Calculated properties

HCHO* dissociation to HCO* + H* on F/Mo(110) with 10.7 F atoms/nm², slab area 1.12 × 10⁻¹⁴ cm² per cell
functional: harmonic transition-state theory on RPBE//rev-vdW-DF2
remark: the layer rearranges into a higher form than its reference, and a lower one may exist; the layer has a lower arrangement that the search missed
log10 of the forward rate constant in s⁻¹ (200 °C): 9.1
log10 of the forward rate constant in s⁻¹ (300 °C): 9.9
log10 of the forward rate constant in s⁻¹ (400 °C): 10.4
log10 of the backward rate constant in s⁻¹ (300 °C, per site at unit coverages): 5.1

reaction Mo(CH3C(CH2)(CH3)N)((CH3)3CN)* → Mo((CH3)3CN)* + CH3C(CH2)(CH3)N* on Mo/Si-terminated tetragonal MoSi2(110)
functional: harmonic transition-state theory on RPBE//rev-vdW-DF2
log10 of the forward rate constant in s⁻¹ (200 °C): -4.4
log10 of the forward rate constant in s⁻¹ (300 °C): -1.3
log10 of the forward rate constant in s⁻¹ (400 °C): 0.8
log10 of the backward rate constant in s⁻¹ (300 °C, per site at unit coverages): 5.3

CCHC* → CHC* + C* on O/Rh(211) (O precoverage = 19.7 nm⁻²), slab area 1.07 × 10⁻¹⁴ cm² per cell
functional: harmonic transition-state theory on optB88-vdW//rev-vdW-DF2
remark: the same calculation in rev-vdW-DF2 missed its lab check on clean surfaces' barriers; the surface itself rearranges; the layer rearranges into a higher form than its reference, and a lower one may exist; may include a further rebuilding of the surface
log10 of the forward rate constant in s⁻¹ (200 °C): -8.2
log10 of the forward rate constant in s⁻¹ (300 °C): -4.3
log10 of the forward rate constant in s⁻¹ (400 °C): -1.5

the reaction CCHCHO* → CHCHC* + O* on Pt(111)
functional: harmonic transition-state theory on optB88-vdW//rev-vdW-DF2
remark: the same calculation in rev-vdW-DF2 missed its lab check on barriers
log10 of the forward rate constant in s⁻¹ (200 °C): -8.6
log10 of the forward rate constant in s⁻¹ (300 °C): -4.8
log10 of the forward rate constant in s⁻¹ (400 °C): -2.2
log10 of the backward rate constant in s⁻¹ (300 °C, per site at unit coverages): 3.4

the reaction cyclo[C(CH2O)CHCHCHCH]* → cyclo[C(CH2)CHCHCHCH]* + O* on Ir(100)
functional: harmonic transition-state theory on rev-vdW-DF2
remark: this method missed its lab check on barriers; the barrier may be too low, as DFT didn't follow the whole path
log10 of the forward rate constant in s⁻¹ (200 °C): 4.5
log10 of the forward rate constant in s⁻¹ (300 °C): 6.1
log10 of the forward rate constant in s⁻¹ (400 °C): 7.2
log10 of the backward rate constant in s⁻¹ (300 °C, per site at unit coverages): 3.3

the reaction Ru(CH2CHCHCH2)(CO)3* → Ru(CH2CHCHCH2)(CO)2* + CO* on Ru(0001) precovered with 1.9 CH2CHCHCH2 per nm², 1.59 nm² cell
functional: harmonic transition-state theory on r2SCAN+rVV10//rev-vdW-DF2
remark: the same calculation in rev-vdW-DF2 missed its lab check on clean surfaces' barriers; a ligand is bound by another atom than usual; may be too fast, as any rise to the separated fragments isn't counted
log10 of the forward rate constant in s⁻¹ (200 °C): 6.7
log10 of the forward rate constant in s⁻¹ (300 °C): 7.9
log10 of the forward rate constant in s⁻¹ (400 °C): 8.8

decomposition of HI* to H* and I* on the (111) surface of CoSi₂, Si-terminated and precovered with 7.2 I per nm², slab area 1.12 × 10⁻¹⁴ cm² per cell
functional: harmonic transition-state theory on RPBE//rev-vdW-DF2
remark: the reactant is unbound in this method, so this means little
log10 of the forward rate constant in s⁻¹ (200 °C): 10.8
log10 of the forward rate constant in s⁻¹ (300 °C): 11.1
log10 of the forward rate constant in s⁻¹ (400 °C): 11.4

decomposition of CH₃CH(CH₃)NCHCH₃* into CH₃CH(CH₃)NCCH₃* and H* over Ni/Si-terminated NiSi(010) (lattice constants ordered b < a < c)
functional: harmonic transition-state theory on optB88-vdW//rev-vdW-DF2
remark: the same calculation in rev-vdW-DF2 missed its lab check on barriers
log10 of the forward rate constant in s⁻¹ (200 °C): 6.8
log10 of the forward rate constant in s⁻¹ (300 °C): 7.9
log10 of the forward rate constant in s⁻¹ (400 °C): 8.8
log10 of the backward rate constant in s⁻¹ (300 °C, per site at unit coverages): 6.2
log10 of the reaction probability per collision from the gas (300 °C): 0.0

reaction Al(CH3)2Cl* → Al(CH3)Cl* + CH3* on Al-terminated θ-CuAl2(001) precovered with 2.2 Me-amd per nm², 1.83 nm² cell, Me-amd: N,N'-dimethylacetamidinate
functional: harmonic transition-state theory on r2SCAN+rVV10//rev-vdW-DF2
remark: the same calculation in rev-vdW-DF2 missed its lab check on clean surfaces' barriers; the layer rearranges into a lower form than its reference; the layer has a lower arrangement that the search missed; the barrier may be too high, as the path starts above the reactants' lowest state; counts from the reactant's rearranged layer; the top may be too high, as its layer is in a higher form than the reactant's; may be too fast, as any rise to the separated fragments isn't counted
log10 of the forward rate constant in s⁻¹ (200 °C): 2.3
log10 of the forward rate constant in s⁻¹ (300 °C): 4.1
log10 of the forward rate constant in s⁻¹ (400 °C): 5.4

*Al(CH₃)₃Cl → *Al(CH₃)₃ + *Cl on NiAl(100) (Al-terminated)
functional: harmonic transition-state theory on r2SCAN+rVV10//rev-vdW-DF2
remark: the same calculation in rev-vdW-DF2 missed its lab check on barriers; a bond is so stretched that an adsorbate may be little more than its pieces
log10 of the forward rate constant in s⁻¹ (200 °C): 12.3
log10 of the forward rate constant in s⁻¹ (300 °C): 12.3
log10 of the forward rate constant in s⁻¹ (400 °C): 12.3

RuCl₂(CO)₃* + AlCl₃* → RuCl(CO)₃* + AlCl₄* step on the (110) surface of RuAl with mixed Al/Ru termination
functional: harmonic transition-state theory on RPBE//rev-vdW-DF2
remark: a much lower path may exist
log10 of the forward rate constant in s⁻¹ (200 °C, per site at unit coverages): -5.2
log10 of the forward rate constant in s⁻¹ (300 °C, per site at unit coverages): -2.1
log10 of the forward rate constant in s⁻¹ (400 °C, per site at unit coverages): 0.1
log10 of the backward rate constant in s⁻¹ (300 °C, per site at unit coverages): -2.2

the reaction SiBrI* → SiBr* + I* on Sc/Si-terminated ScSi(010) (axes c < a < b)
functional: harmonic transition-state theory on rev-vdW-DF2
remark: this method missed its lab check on barriers; no saddle was found on the path; further bonds break past the saddle
log10 of the forward rate constant in s⁻¹ (200 °C): 11.4
log10 of the forward rate constant in s⁻¹ (300 °C): 11.8
log10 of the forward rate constant in s⁻¹ (400 °C): 12.1